DFT results

crystal, space group, system, method, calculated energy band gap [eV]
rhombohedral LaPb2TaO6, No. 148, -, PBE, 2.9
InAl3P2As2, Pmm2, -1.6% uniaxial strain along [100], PBE, 1.0